Computed values

Task: estimate the PBE0-D3(BJ)//ωB97X-D3(BJ) result for the gas-phase dissociation NHiPr → (CH3)2CNH + H (parent molecule: isopropylaminyl radical) (remark: not checked against measurements).
Answer: bond dissociation energy (BDE) at 0 K 1.05 eV

Q: What does r2SCAN+rVV10 with HSE06 band edges give for a H(i) center in cubic In4AsP3 (No. 215) (atomically ordered alloy, each species in equilibrium with its pure elemental phase) (remark: a lower state may be missing; not checked against measurements)?
A: The formation energy ΔE_f with the Fermi level at the center of the bandgap is 0.77 eV and the favoured charge state with the Fermi energy at the middle of the band gap is 1 e.

Task: estimate the ωB97M-V//ωB97X-D3(BJ) result for gaseous SiF3(NHMe) (name: trifluoro(methylamino)silane).
Answer: weight of N-centered 2p orbitals in the vertical-ionization hole orbital 75 %, weight of H-centered 1s orbitals in the vertical-ionization hole orbital 11 %, weight of C-centered 2p orbitals in the vertical-ionization hole orbital 5 % and RMS radius of the orbital vacated by vertical ionization 1.4 Å

Q: What does r2SCAN+rVV10 give for α-quartz SiO2(0001) with 9.7 F per nm² (remark: this level lies at the slab's back; a thin slab's edges, which may be those of its other face)?
A: The valence band edge energy on the absolute vacuum scale is -9.33 eV.

Q: What does transition-state theory on HSE06-D3(BJ)//r2SCAN+rVV10 give for the reaction Te (adatom) + P (top layer) → Te (top layer) + P (adatom) (an adatom's exchange into the top layer) on clean GaP (110) facet (1.25 nm² surface cell) (remark: not checked against measurements; a lower path may exist)?
A: The common logarithm of the reaction rate constant over the barrier (s⁻¹) at T = 400 °C is -1.8, the common logarithm of the reaction rate constant over the barrier (s⁻¹) at T = 550 °C is 0.9 and the common logarithm of the reaction rate constant over the barrier (s⁻¹) at T = 700 °C is 2.8.

Task: estimate the DFT (r2SCAN) result for an isolated Ru atom dissolved in a-SiOC (9% C, no H) (charge state -1, E_F at midgap, averaged over the lowest-energy site of each cell) (remark: not checked against measurements; the glass is a bond-switching model).
Answer: incorporation energy with respect to bulk Ru 4.26 eV and E_sol vs. isolated Ru atom -2.02 eV

Task: estimate the ωB97X-D3(BJ) result for gaseous Ru(allyl)I(CO) (name: (allyl)(carbonyl)iodoruthenium).
Answer: net atomic charge of ruthenium in the Hirshfeld scheme 0.34 e, allyl Hirshfeld charge -0.02 e, net atomic charge of iodine in the Hirshfeld scheme -0.25 e and net Hirshfeld charge on coordinated CO -0.07 e

Q: What does ωB97M-V/SMD//B3LYP-D4 give for hydrolytic cleavage of the silicon–oxygen bond of the SiO2 model compound Si(OH)F2-OSi(OH)3 by H3O⁺ in aqueous acid (3 extra explicit H2O, [etchant] = 1 M, associative pathway) (remark: this method missed its lab check; the change with temperature is unreliable; probably too high, as the hydronium must stay beside the bond)?
A: The ΔG‡(80 °C, largest rise from reactants or any earlier minimum) is 86.0 kJ mol⁻¹, the log10 k (Eyring, per bond, k in s⁻¹, 80 °C, 1 M etchant) is 0.1, the ΔG‡(160 °C, largest rise from reactants or any earlier minimum) is 103.1 kJ mol⁻¹ and the log10 k (Eyring, per bond, k in s⁻¹, 160 °C, 1 M etchant) is 0.5.

Task: estimate the ωB97M-V//r2SCAN+rVV10 result for the reaction NH2* + Hthd → thd* + NH3 (Hthd = 2,2,6,6-tetramethyl-3,5-heptanedione (enol)) on amorphous Si3N4 with 4.3 NH2 and 4.3 NH per nm² (2.33 nm² cell) (remark: not checked against measurements; its edge-sharing tetrahedra may be unusually reactive; one patch of a glass that a learned potential made; the slab has a lower form).
Answer: ΔE_rxn (separated reactants → separated products) -0.63 eV

Q: What does RPBE give for off-center P on Ta's site in TaSi2 (P6222) (remark: not checked against measurements)?
A: The formation energy relative to the most stable P site in the extreme Ta-rich limit, where a native defect has zero formation energy is 5.81 eV, the formation energy relative to the most stable P site in the extreme Si-rich limit, where a native defect has zero formation energy is 0.18 eV and the ΔE_f relative to the most stable P site (midpoint chemical potentials) is 2.99 eV.

Task: estimate the DFT (r2SCAN) result for Mg on Si's site in diamond cubic Si (Fd-3m) (net spin 1 μB at charge -1 and 0 μB at charge -2) (remark: such energies were too low in their lab check).
Answer: vertical emission energy for radiative electron capture at charge state -1 0.06 eV, vertical absorption energy for exciting an electron from the defect at charge -2 to the conduction band 0.24 eV, vertical emission energy for radiative capture of a hole by the defect in charge state -2 0.53 eV and vertical excitation energy from the VBM to the defect level, initial charge state -1 0.72 eV

Q: What does LAK on r2SCAN geometries give for 3C-SiC (F-43m) with In on 0.926% of the Si sites (4.5×10²⁰ cm⁻³) (periodic array of neutral dopants, at the undoped r2SCAN lattice, no spin-orbit coupling) (remark: not checked against measurements; its carriers are neither clearly free nor bound)?
A: The shift of the conduction band minimum on doping, referenced to the host atomic cores is 0.028 eV, the retained spectral weight at the conduction band minimum (CBM) is 99 %, the In contribution to the conduction band minimum is 0.8 % and the minority-minus-majority spin splitting of the conduction band minimum (CBM) is 0.000 eV.

Task: estimate the r2SCAN (VASP) result for WC-type tantalum nitride (remark: not checked against measurements).
Answer: G/A (ballistic) across (0001) 0.0200 ×10¹⁵ S/m², G/A (ballistic) across (10-10) 0.0294 ×10¹⁵ S/m², G/A (ballistic) across (11-20) 0.0302 ×10¹⁵ S/m², G/A (ballistic) across (10-11) 0.0260 ×10¹⁵ S/m² and orientation-averaged ballistic conductance per unit area 0.0268 ×10¹⁵ S/m²

Task: estimate the ωB97M-V//ωB97X-D3(BJ) result for the reactant-complex minimum on the gas-phase potential energy surface for the oxidative addition IrCl(CO)2 + NH3 → IrH(NH2)Cl(CO)2 (2S+1 = 1) (remark: not checked against measurements).
Answer: H − H(separated reactants) at 298 K -164.8 kJ mol⁻¹

Q: What does B2GP-PLYP-D3(BJ)//ωB97X-D3(BJ) give for e + IrO(OH)2 → OH + IrO(OH)+ + 2e (dissociative ionization, gas phase) (remark: not checked against measurements)?
A: The minimum energy thermochemically required for the reaction at 0 K is 12.51 eV.

Task: estimate the RPBE//rev-vdW-DF2 result for CH2CHI* on Ir(111) (remark: the same calculation in rev-vdW-DF2 missed its lab check on binding energies; some starts fell apart, so it may be short-lived).
Answer: Gibbs adsorption energy within the harmonic approximation at 200 °C and 10 Pa 0.70 eV, Gibbs adsorption energy within the harmonic approximation at 300 °C and 10 Pa 0.98 eV and Gibbs adsorption energy within the harmonic approximation at 400 °C and 10 Pa 1.26 eV

Q: What does ωB97M-V//ωB97X-D3(BJ) give for the unimolecular gas-phase decomposition of Pt(OH) to Pt + OH (remark: not checked against measurements; a ground state's spin is unsure)?
A: The bond dissociation energy (BDE) at 0 K is 2.93 eV.

Q: What does hybrid DFT (HSE06) give for Ti on Al's site in a stack of amorphous Al2O3 between TiN(001) electrodes (interface 1, 2.0 Å from the electrode's outermost plane, site with 4 O neighbours, 8.6×10¹³ per cm²) (remark: one site in one model; the defect moves or rebonds away from this site; includes a wider rearrangement of the stack; another form of the defect shifts it differently; only its sign was checked against measurements)?
A: The shift of the metal/oxide barrier for electrons (positive toward higher effective work function) is 0.66 eV.

Task: estimate the DFT (r2SCAN) result for a Ga atom (neighbours O at 1.85, 1.87 and 1.88 Å; H at 1.54 Å; nearest metal Ga at 3.00 Å; 1.54 Å from the defect) at an O vacancy holding one H (charge -1; as H on metal; the missing O was bonded to 2 In and 1 Ga; nearest metals In at 1.8 Å, In at 2.1 Å, Ga at 2.1 Å, In at 3.7 Å and Ga at 3.7 Å) in amorphous In-Ga oxide (In:Ga = 1:1) (remark: not checked against measurements; a learned potential made the glass; metals trap two of the electrons, and in HSE06 such forms are almost never as stable as charge +1; without the cell's charged background, about 0.2 eV higher per unit of positive charge; with the core hole its sign may differ).
Answer: ΔE_B(Ga 1s, initial state) with respect to the pristine-film Ga average -0.13 eV and initial-state chemical shift of the Ga 1s XPS binding energy from the same atom's defect-free value 0.01 eV

Q: What does hybrid DFT (HSE06) give for a Co(i) center in alpha-alumina (No. 167) (overall spin moment 2 μB when the defect charge is +3, 3 μB when it is +2, metastable arrangement when it is +3) (remark: a lower electronic state was found; such energies were too low in their lab check)?
A: The vertical emission energy for radiative electron capture at charge state +3 is 5.63 eV and the vertical excitation energy from the VBM to the defect level, initial charge state +3 is 2.49 eV.

Q: What does optB88-vdW//rev-vdW-DF2 give for the reaction Al(N(CH3)2)2(acac)* → Al(N(CH3)2)2* + acac* on Al-terminated θ-CuAl2(001) (acac: acetylacetonate) (remark: this method puts whole depositions too far uphill; the surface itself rearranges)?
A: The reaction energy E_rxn, non-interacting separate adsorbates is -0.09 eV.

Task: estimate the r2SCAN with HSE06 band edges result for a Mg(i) center in orthorhombic zirconia (ZrO2) (No. 29) (remark: the carriers may be the host's own; a lower state may be missing; a further charge may be stable).
Answer: highest thermodynamically stable charge state 2 e and lowest stable defect charge state 0.00 e

Task: estimate the r2SCAN+rVV10 result for wurtzite AlN with 4.17% Sr and 4.17% Hf on the cation sublattice (zero external stress, random alloy modelled by one Al44Sr2Hf2N48 SQS).
Answer: effective coordination number of N 3.8 and d_mean(N), bond length 1.904 Å

Q: What does r2SCAN on r2SCAN+rVV10 geometries give for the adsorbed product of the step OH* + CF3COOH → O2CCF3* + H2O on hydroxyl-terminated wurtzite ZnO(0001) with bridging OH at a surface density of 5.6 nm⁻² (adsorbed at a surface density of 0.92 × 10¹⁴ per cm²) (remark: the slab has an unscreened polarization field; the product may have lower forms)?
A: The adsorbate-induced VL shift vs. the surface before adsorption is 1.07 eV.